Computed values

amorphous HfO2 surface with an OH density of 6.7 nm⁻², Si2H6 adsorbed, supercell area of 1.19 nm² by r2SCAN+rVV10 (remark: one patch of a glass that a learned potential made) → change in the cell's dipole moment on adsorption (positive if its positive end points outward) 0.04 e Å, zero-point energy correction to the adsorption energy 0.03 eV, entropy of adsorption in the harmonic approximation at 250 °C and 1 bar -133 J/(mol K)
TiN(111), with a full layer of O in the places of the next N, and H on one O in three, carrying the product of O-H* + MoF6 → O-MoF5* + HF, H2 adsorbed, 0.93 nm² cell by r2SCAN+rVV10 → change in the cell's dipole moment on adsorption (positive if its positive end points outward) 0.00 e Å, work function change upon adsorption 0.01 eV, zero-point energy correction to the adsorption energy 0.06 eV, entropy of adsorption in the harmonic approximation at 250 °C and 1 bar -67 J/(mol K)
clean W(110) surface, H2O adsorbed on a full inhibitor layer of diethyl sulfide (bound by Et2S → C2H5S* + C2H5*; 2.7 per nm²), supercell area of 1.48 nm² by r2SCAN+rVV10 (remark: the reference surface relaxed to a lower form) → change in the cell's dipole moment on adsorption (positive if its positive end points outward) -0.15 e Å, work function change upon adsorption 0.18 eV, zero-point energy correction to the adsorption energy 0.06 eV, entropy of adsorption in the harmonic approximation at 250 °C and 1 bar -128 J/(mol K)
bare cubic TaN(100), distorted, tricarbonyl(2,3-dimethylbutadiene)ruthenium adsorbed, supercell area of 1.54 nm² by r2SCAN+rVV10 (remark: includes a rearrangement of the surface; its electronic state is in doubt; the adsorbed molecule has a nearly broken bond; the ideal slab's distortion is peculiar to this cell) → change in the cell's dipole moment on adsorption (positive if its positive end points outward) -0.48 e Å, work function change upon adsorption 0.46 eV, zero-point energy correction to the adsorption energy -0.05 eV, entropy of adsorption in the harmonic approximation at 250 °C and 1 bar -248 J/(mol K)
bare Cu(111), bis(acetylacetonato)dicarbonylruthenium adsorbed, 1.48 nm² cell by r2SCAN+rVV10 (remark: the adsorbed molecule has a nearly broken bond) → change in the cell's dipole moment on adsorption (positive if its positive end points outward) 0.97 e Å, work function change upon adsorption -1.19 eV, zero-point energy correction to the adsorption energy -0.09 eV, entropy of adsorption in the harmonic approximation at 250 °C and 1 bar -203 J/(mol K)